1. KB(OH)4 [I41/a]: G0W0 from r2SCAN computed smallest vertical QP gap minus fundamental QP gap (G₀W₀ without e–h interaction) 0.24 eV
2. lithium bisulfide [Ama2, No. 40]: G0W0 from r2SCAN computed smallest vertical QP gap minus fundamental QP gap (G₀W₀ without e–h interaction) 0.00 eV
3. barium tetraborate [Pmn21, No. 31]: G0W0 from r2SCAN computed smallest vertical QP gap minus fundamental QP gap (G₀W₀ without e–h interaction) 0.41 eV
4. Th2La2O7 [P-4m2, No. 115]: G0W0 from r2SCAN computed smallest vertical QP gap minus fundamental QP gap (G₀W₀ without e–h interaction) 0.05 eV
5. lithium metaborate [P212121, No. 19]: G0W0 from r2SCAN computed smallest vertical QP gap minus fundamental QP gap (G₀W₀ without e–h interaction) 0.20 eV
6. barium calcium tungsten oxide [I4/m, No. 87]: G0W0 from r2SCAN computed smallest vertical QP gap minus fundamental QP gap (G₀W₀ without e–h interaction) 0.02 eV
7. Na3MgNbO5 [C2/m]: G0W0 from r2SCAN computed smallest vertical QP gap minus fundamental QP gap (G₀W₀ without e–h interaction) 0.00 eV
8. MgZnS2 [Pmc21]: G0W0 from r2SCAN computed smallest vertical QP gap minus fundamental QP gap (G₀W₀ without e–h interaction) 0.00 eV
9. ilmenite sodium metaniobate: G0W0 from r2SCAN computed smallest vertical QP gap minus fundamental QP gap (G₀W₀ without e–h interaction) 0.00 eV